Relaxed structures from a DFT study of the reaction MoO2Cl2* → MoOCl2* + O* on Mo(321) precovered with 7.2 CH3 per nm²

They can include metastable forms and reference structures, such as a clean host or a free molecule. Learned potentials proposed many of the starting structures, and made any amorphous part.

A slab (C8H24Mo66), relaxed in rev-vdW-DF2 with the first 30 atoms held:
98
Lattice="9.9571 0 0 -1.9914 11.1768 0 0 0 25" pbc="T T F"
Mo 0 0 6
Mo 7.966 1.863 6
Mo 5.974 3.726 6
Mo 3.983 5.588 6
Mo 1.991 7.451 6
Mo 0 9.314 6
Mo 2.987 0.532 6.841
Mo 0.996 2.395 6.841
Mo 8.961 4.258 6.841
Mo 6.97 6.121 6.841
Mo 4.978 7.983 6.841
Mo 2.987 9.846 6.841
Mo 5.974 1.065 7.683
Mo 3.983 2.927 7.683
Mo 1.991 4.79 7.683
Mo 0 6.653 7.683
Mo 7.966 8.516 7.683
Mo 5.974 10.379 7.683
Mo 8.961 1.597 8.525
Mo 6.97 3.46 8.525
Mo 4.978 5.322 8.525
Mo 2.987 7.185 8.525
Mo 0.996 9.048 8.525
Mo -0.996 10.911 8.525
Mo 3.983 0.266 9.366
Mo 1.991 2.129 9.366
Mo 0 3.992 9.366
Mo 7.966 5.854 9.366
Mo 5.974 7.717 9.366
Mo 3.983 9.58 9.366
Mo 6.978 0.816 10.249
Mo 4.992 2.651 10.223
Mo 3.015 4.519 10.218
Mo 1.021 6.399 10.197
Mo -0.98 8.255 10.203
Mo 6.981 10.133 10.213
Mo 6.02 5.034 11.049
Mo 4.023 6.892 11.047
Mo 0.025 10.629 11.038
Mo 0.025 1.336 11.07
Mo 7.993 3.17 11.094
Mo 2.021 8.778 11.062
Mo 1.024 3.729 11.833
Mo 4.963 0.019 11.935
Mo 3.032 1.862 11.931
Mo -0.962 5.58 11.882
Mo 6.976 7.492 11.86
Mo 4.97 9.316 11.857
Mo 2.01 6.074 12.735
Mo -0.012 7.941 12.745
Mo 7.947 9.815 12.722
Mo 7.923 0.422 12.77
Mo 4.002 4.214 12.767
Mo 5.985 2.379 12.851
Mo 0.952 1.082 13.438
Mo 7.009 4.946 13.44
Mo 4.992 6.703 13.437
Mo 2.979 8.521 13.43
Mo 0.96 10.372 13.521
Mo 8.995 2.956 13.595
Mo 0.024 5.292 14.236
Mo 2.036 3.474 14.286
Mo 8.02 7.233 14.347
Mo 5.91 8.969 14.357
Mo 3.934 10.831 14.367
Mo 3.783 1.388 14.507
H 6.111 2.594 14.874
C 7.016 3.29 14.888
C 9.449 1.418 15.29
H 0.305 0.652 15.417
H 6.578 4.225 15.366
H 8.538 0.828 15.494
H 0.305 9.91 15.469
H 7.662 2.869 15.671
C 0.771 10.89 15.809
C 7.453 8.726 16.045
H -0.344 2.132 16.118
H -1.394 8.719 16.069
C 4.496 9.355 16.141
H 7.223 9.815 16.079
C 5.489 0.928 16.217
C -0.921 6.136 16.164
H 4.726 8.268 16.233
H 3.391 9.373 16.249
H 1.938 0.209 16.344
H 6.589 1.032 16.305
C 2.795 2.887 16.272
H -0.448 5.122 16.338
H 5.134 1.958 16.409
H 1.514 10.567 16.549
H 1.731 3.05 16.578
H 3.375 3.785 16.556
H 8.046 6.021 16.642
H -0.321 6.844 16.756
H 3.125 2.05 16.901
H 7.081 8.273 16.977
H 4.932 9.874 17.011
H 5.144 0.307 17.055
